{"formula": "GaInSeTe", "sg": "Pbcm", "xc": "DFT-LDA", "remark": "doubtful: it includes the strain energy of another functional's geometry", "total-energy difference E − E(ordered Ima2) [meV/atom]": 0.732}
{"formula": "Rb4KNaAu2O2", "sg": "P4/mmm", "case": "-4.5% biaxial strain in the (001) plane, other dimensions held", "xc": "CHGNet 0.3.0 (machine-learned potential)", "strain energy per atom [meV/atom]": 21.62, "mean in-plane stress (negative in compression) [GPa]": -2.351}
{"formula": "Ba2O6SnTi", "sg": "P4/mmm", "case": "(001) in-plane biaxial strain of -3%", "xc": "GGA-PBE", "strain along the (001) plane normal [%]": 2.356}
{"formula": "CoGdNi4", "sg": "Cmmm", "xc": "GGA-PBEsol", "longest Gd–neighbour distance in the first coordination sphere [Å]": 3.126}
{"formula": "BH4InS", "sg": "F-43m", "xc": "PET-MAD-S 1.6 (machine-learned potential)", "bulk modulus B [GPa]": 57}
{"formula": "Ca2O6SnTi", "sg": "P4/mmm", "case": "under an applied pressure of 4 GPa", "xc": "rev-vdW-DF2", "calculated energy gap [eV]": 3.0}
{"formula": "BaO6RuSrTi", "sg": "P4mm", "case": "(110) in-plane biaxial strain of -1.5%", "xc": "GGA-PBE", "volume [Å3/atom]": 12}
{"formula": "GeSc2SeTe3", "sg": "Imm2", "case": "(100)-plane biaxial strain: +4.5%, cell clamped out of plane", "xc": "HSE", "calculated energy gap [eV]": 1.1}
{"formula": "HfO4Zr", "sg": "Cmmm", "xc": "GGA-PBE", "volume [Å3/atom]": 13}
{"formula": "Al5GaP3Sb3", "sg": "Cm", "case": "uniaxially strained by -2% along [010]", "xc": "DFT-LDA", "lattice parameter a [Å]": 21.32, "b [Å]": 4.002, "unit cell dimension c [Å]": 7.147, "D_calc [g/cm3]": 3.836, "nearest-neighbor distance averaged over all atoms [Å]": 2.426, "minimum first-shell coordination distance d_min of P [Å]": 2.354}
{"formula": "Fe4Sb2Zr3", "sg": "P-62m", "case": "uniaxially strained by +3% along [11-20]", "xc": "GGA-PBE", "strain energy per atom [meV/atom]": 6.560, "longitudinal stress in uniaxial tension (+) or compression (−) [GPa]": 3.884}
{"formula": "GeO8Si2Ti", "sg": "P3m1", "case": "under an applied pressure of 5 GPa", "xc": "r²SCAN", "lattice parameter a [Å]": 5.340, "unit cell dimension c [Å]": 9.133, "D_calc [g/cm3]": 2.243, "nearest-neighbor distance averaged over all atoms [Å]": 1.642, "minimum first-shell coordination distance d_min of Si [Å]": 1.594, "longest Si–neighbour distance in the first coordination sphere [Å]": 1.616}
{"formula": "Ru2NiSi6", "sg": "I4/mmm", "xc": "GGA-PBEsol", "heat of formation [eV atom⁻¹]": -0.4}
{"formula": "AlCo2Nb", "sg": "P4/mmm", "xc": "GGA-PBE", "elastic stiffness coefficient c13 [GPa]": 144.9, "elastic stiffness coefficient c33 [GPa]": 292.0, "elastic stiffness coefficient c44 [GPa]": 114.7, "direction-averaged Drude plasma frequency [eV]": 5.172, "unscreened plasma energy in the basal plane [eV]": 5.152, "unscreened plasma frequency along c [eV]": 5.211}
{"formula": "glaserite-type Cr2K3NaO8", "case": "uniaxially strained by -2% along [0001]", "xc": "r²SCAN", "calculated direct band gap [eV]": 3.124}
{"formula": "Cl4GdNa", "sg": "P-1", "xc": "PBE+U", "magnetization M [μ_B/atom]": 1.2}